r2SCAN+rVV10 run on single Nb adatom on suspended single-layer 1H-MoS2 in which one vertical S pair is replaced by O, adsorption site, 81-atom periodic sheet finished: HOMO energy relative to the vacuum level on the atom's side = -4.53 eV, ε_LUMO relative to E_vac on the atom's side = -4.19 eV
HSE06 run on molecular N2 interstitial defect in amorphous GaZnO (Ga/Zn = 1/1) (remark: a learned potential made the glass; not checked against measurements; a lower hop is often missed; one hop doesn't show how mobile it is) finished: site-to-site standard deviation of the lowest activation energy for a single N2 hop (sites beside voids, charge 0) = 0.40 eV
r2SCAN run on amorphous Ga2O3, Ga atom (neighbours O at 1.87, 1.92, 1.94 and 2.09 Å; H at 1.78 Å; nearest metal Ga at 2.91 Å; 1.78 Å from the defect) at an O vacancy holding one H (charge +1; as H on metal; the missing O was bonded to 3 Ga; nearest metals Ga at 1.8 Å, Ga at 2.2 Å, Ga at 2.3 Å, Ga at 3.1 Å and Ga at 3.6 Å) (remark: such values missed their lab check; a learned potential made the glass) finished: NQCC C_Q for Ga-71 = -15.3 MHz, EFG asymmetry parameter η = 0.40
BEEF-vdW on rescaled rev-vdW-DF2 geometries run on C(ads) on the Si-terminated (021) face of ZrSi2, axis convention c < a < b, Γ_C = 1.6 nm⁻², preferred site (remark: the same calculation in rev-vdW-DF2 missed its lab check on pure metals) finished: C adsorption energy relative to gas-phase CH4 − 2 H2 (negative = exothermic) = 1.53 eV
harmonic transition-state theory on rev-vdW-DF2 run on the reaction hfac* + H2O* → Hhfac* + OH* on Rh(100), Hhfac: hexafluoroacetylacetone (enol), hfac: hexafluoroacetylacetonate (remark: this method missed its lab check on barriers; a lower minimum lies just before the saddle) finished: log10 of the forward rate coefficient in s⁻¹ per surface site at 200 °C, for unit coverages of the reactants = 10.8, log10 of the forward rate coefficient in s⁻¹ per surface site at 300 °C, for unit coverages of the reactants = 10.7, log10 of the forward rate coefficient in s⁻¹ per surface site at 400 °C, for unit coverages of the reactants = 10.7
ωB97M-V//r2SCAN+rVV10 with a CCSD(T) cluster correction run on hydroxylated (101) surface of α-cristobalite SiO2, 4.9 OH nm⁻², all single silanols, reaction O-VO(OiPr)2* + H → O-VO(OiPr)* + iPrOH (ligand's removal by a hydrogen atom; following O-H* + VO(OiPr)3 → O-VO(OiPr)2* + iPrOH; the grafted V is bonded to one O of the surface), 1.63 nm² surface cell (remark: not checked against measurements) finished: forward reaction barrier from the adsorbed state = 0.38 eV, reverse activation barrier measured from the adsorbed final state = 2.99 eV, overall energy barrier including desorption (largest rise from any state to a later one) = 1.26 eV
r2SCAN on r2SCAN+rVV10 geometries run on (111)-oriented CoSi2 with a bare surface ending in the atomic planes Si, Co, Si, surface Si atom (bonded to 4 Co and 2 Si, and to Nb of the adsorbate; 1.6 Å below the adsorbate-free surface's top heavy atom) beside reacted NbCl5 (split into Cl3Nb (on Co and Si) and 2 × Cl (on Si)), at a coverage of 0.91/nm² (remark: other products may be lower) finished: Bader effective charge of silicon in the ground state = 0.64 e, final-state Bader charge of Si, including the core-hole charge = -0.43 e
LAK on r2SCAN geometries run on InN (P63mc) with Te on 1.39% of the N sites (4.5×10²⁰ cm⁻³), periodic array of neutral dopants, at the undoped r2SCAN lattice, no spin-orbit coupling (remark: not checked against measurements) finished: Fermi energy above the conduction band edge for jellium doping of the pure host to the same electron density = 1.181 eV
HSE06 on r2SCAN+rVV10 geometries run on planar-constrained hexagonal h-Al0.75Sc0.25N with 4.17% of the cations replaced by Mg and 4.17% by Hf, zero stress, one Al32Sc12Hf2Mg2N48 special quasirandom structure (SQS) (remark: not checked against measurements) finished: VBM relative to wurtzite, aligned at the anions = 1.11 eV, CBM relative to wurtzite CBM (aligned at the anions) = -0.29 eV
PBEsol ΔSCF on r2SCAN+rVV10 geometries run on hydroxylated α-Al2O3(0001), with 15.3 bridging OH per nm², C atom (in a molecule with no bond to the surface; bonded to 3 H and C; one of 6 alike) of intact adsorbed SiH2(NHtBu)2, coverage 0.73 per nm² (remark: not checked against measurements) finished: core-level C 1s binding-energy shift (relative to C bonded to 3 H and C in gaseous SiH2(NHtBu)2) = -0.77 eV
harmonic transition-state theory on RPBE//rev-vdW-DF2 run on adsorbed CCCHCCF2 → adsorbed CCCHCCF + adsorbed F on θ-CuAl2(101) with Al/Cu termination (remark: the saddle has no imaginary mode on a rigid slab) finished: lg(k_fwd/s⁻¹) at 200 °C = 6.8, lg(k_fwd/s⁻¹) at 300 °C = 7.8, lg(k_fwd/s⁻¹) at 400 °C = 8.5, log10(k_rev/s⁻¹) at 300 °C, per site at unit coverages = -6.3
HSE06 ΔSCF on r2SCAN geometries run on hexagonal La2O3 (P-3m1), Hf on La's site next to a vacancy of O, charge +3, on the O site with 4 La at 2.37 to 2.45 Å, atom: Hf with 6 O at 2.12 to 2.16 Å, part of the defect (remark: such values missed their lab check, which had only other elements; the frozen core may make Hf's shifts 10 to 20% too large) finished: Hf 4f BE shift referenced to the hafnium-on-lanthanum defect with charge +1 = 0.07 eV